{"formula": "Al2MgSe4", "sg": "I-4", "xc": "LDA", "remark": "doubtful", "directional harmonic mean hole mass ⟨1/mh*⟩⁻¹ [m0]": 0.901}
{"formula": "ordered Mg0.75Zn0.25Se", "sg": "R-3m", "xc": "PBEsol+D3(BJ)", "directional harmonic mean hole mass ⟨1/mh*⟩⁻¹ [m0]": 0.565}
{"formula": "Cd3SnTe4", "sg": "I-42m", "xc": "PBEsol", "directional harmonic mean hole mass ⟨1/mh*⟩⁻¹ [m0]": 0.587}
{"formula": "ScGaGe2O7", "sg": "C2", "xc": "r²SCAN", "remark": "doubtful", "directional harmonic mean hole mass ⟨1/mh*⟩⁻¹ [m0]": 1.513}
{"formula": "RbCs3Fr2H6", "sg": "Cm", "xc": "r²SCAN", "remark": "doubtful", "directional harmonic mean hole mass ⟨1/mh*⟩⁻¹ [m0]": 0.755}
{"formula": "Rb2TlI3", "sg": "Immm", "xc": "PBEsol", "remark": "doubtful", "directional harmonic mean hole mass ⟨1/mh*⟩⁻¹ [m0]": 0.978}
{"formula": "CdCuAgGeSe3S", "sg": "P1", "xc": "r2SCAN+rVV10", "remark": "doubtful: the gap is so narrow that the bands may be inverted", "directional harmonic mean hole mass ⟨1/mh*⟩⁻¹ [m0]": 0.186}
{"formula": "AlInCuLiSe4", "sg": "I-4", "xc": "r²SCAN", "directional harmonic mean hole mass ⟨1/mh*⟩⁻¹ [m0]": 0.711, "largest normal-mode wavenumber at the simulation cell's Brillouin-zone center [cm⁻¹]": 380.6, "mixing energy relative to Cu2InAlSe4 and Li2InAlSe4 in the I-4 structure [meV per atom]": 7.471}
{"formula": "IrZrLiGe", "sg": "F-43m", "xc": "PBEsol", "directional harmonic mean hole mass ⟨1/mh*⟩⁻¹ [m0]": 0.644, "Voigt–Reuss–Hill shear modulus [GPa]": 75.10, "modulus of elasticity (Hill average) [GPa]": 195.2, "C11 [GPa]": 222.7, "C12 [GPa]": 131.7}
{"formula": "B4N3P", "sg": "Cm", "xc": "GLLB-SC", "directional harmonic mean hole mass ⟨1/mh*⟩⁻¹ [m0]": 0.331}
{"formula": "Al4CdP4Se", "sg": "R3m", "xc": "BEEF-vdW", "directional harmonic mean hole mass ⟨1/mh*⟩⁻¹ [m0]": 0.513}
{"formula": "InTl7S4", "sg": "P3m1", "xc": "HSE06", "directional harmonic mean hole mass ⟨1/mh*⟩⁻¹ [m0]": 0.834, "Voigt–Reuss–Hill shear modulus [GPa]": 5.85, "modulus of elasticity (Hill average) [GPa]": 14.95, "largest normal-mode wavenumber at the simulation cell's Brillouin-zone center [cm⁻¹]": 215.3, "mixing energy relative to In2S and Tl2S in the P-3m1 structure [meV per atom]": -2.094, "VRH Poisson's ratio": 0.278}